{"formula": "Mg2La3Al7", "sg": "R-3m", "case": "Zn substituting for Al (7-fold site), 1 in 28", "xc": "HSE06", "density of electronic states g(E) within roughly 0.4 eV on either side of the Fermi level [states/eV per atom]": 0.307}
{"formula": "Zr", "sg": "Fm-3m", "xc": "r²SCAN", "density of electronic states g(E) within roughly 0.4 eV on either side of the Fermi level [states/eV per atom]": 1.409}
{"formula": "SSiU", "sg": "P4/nmm", "xc": "LDA", "density of electronic states g(E) within roughly 0.4 eV on either side of the Fermi level [states/eV per atom]": 1.696, "spin polarization near the Fermi level [%]": 45.05, "maximum local spin moment [μ_B]": 1.282}
{"formula": "CaPd2Au4", "sg": "I4/mmm", "xc": "OFR2", "density of electronic states g(E) within roughly 0.4 eV on either side of the Fermi level [states/eV per atom]": 0.374}
{"formula": "S₂Sc₃Si", "sg": "Immm", "case": "neutral native sulfur interstitial, 30 atoms/cell", "xc": "SOGGA", "density of electronic states g(E) within roughly 0.4 eV on either side of the Fermi level [states/eV per atom]": 0.358}
{"formula": "Ga₂ScY₂", "sg": "P4/mbm", "case": "neutral gallium vacancy, 30 atoms/cell", "xc": "HSE06", "density of electronic states g(E) within roughly 0.4 eV on either side of the Fermi level [states/eV per atom]": 0.552}
{"formula": "AuC₂CuV₄", "sg": "P6̄m2", "case": "neutral vanadium vacancy (site 1 of 2), 32 atoms/cell", "xc": "r²SCAN", "density of electronic states g(E) within roughly 0.4 eV on either side of the Fermi level [states/eV per atom]": 0.710}
{"formula": "CGe₄Si₅", "sg": "Cm", "case": "silicon-site manganese (site 4 of 5), sublattice concentration 1/20", "xc": "r²SCAN", "density of electronic states g(E) within roughly 0.4 eV on either side of the Fermi level [states/eV per atom]": 0.084, "spin polarization near the Fermi level [%]": 45.85, "M_tot per cell [μ_B]": 3.067, "maximum local spin moment [μ_B]": 3.202}
{"formula": "C₄Ti₇Zr", "sg": "Pm", "case": "neutral titanium vacancy (site 3 of 5), 36 atoms/cell", "xc": "BEEF-vdW", "density of electronic states g(E) within roughly 0.4 eV on either side of the Fermi level [states/eV per atom]": 0.684}
{"formula": "Ir₂Si₃Ti₃", "sg": "Cmcm", "case": "neutral silicon vacancy (next to 2 Ir and 7 Ti), 48 atoms/cell", "xc": "GGA-PBEsol", "density of electronic states g(E) within roughly 0.4 eV on either side of the Fermi level [states/eV per atom]": 0.675}
{"formula": "Cl₅FKRe", "sg": "I4mm", "xc": "GGA-PBEsol", "density of electronic states g(E) within roughly 0.4 eV on either side of the Fermi level [states/eV per atom]": 0.504, "spin polarization near the Fermi level [%]": 94.63, "maximum local spin moment [μ_B]": 1.405}
{"formula": "Ga₃Mg₃Pd₂Rh", "sg": "P6̄2m", "case": "magnesium-site cadmium, sublattice concentration 1/9", "xc": "HISS", "density of electronic states g(E) within roughly 0.4 eV on either side of the Fermi level [states/eV per atom]": 0.308}